Simulation summary

We ran PBE on the (10-10) surface of delafossite CuInO2 [R-3m] (4.8 Å film) and found that its work function is 5.51 eV.
When a neutral vacancy on the Na sublattice (4-fold site) in anticotunnite Na2S (supercell of 24 atoms, under sulfur-rich conditions) is calculated with PBEsol, the defect formation energy is 1.14 eV.